Computed values

When monoclinic K3 O4 Sr2 Tl1 (Cm) is calculated with r²SCAN+D3(BJ), the bulk modulus is 29 GPa.
We ran DFT-PBEsol on Mg4AuAg2 (R-3m) and found that its bulk modulus is 62 GPa.
We ran DFT (LDA) on rhombohedral Al1 In1 O3 (R3m) and found that its bulk modulus is 205 GPa.
When tetragonal Bi1 Nb1 Ti2 (P4/mmm) is calculated with PET-OMat-S (machine-learned potential), the bulk modulus is 111 GPa.